{"formula": "La5SbTe3I", "sg": "I4mm", "xc": "r²SCAN+rVV10", "bulk modulus [GPa]": 58}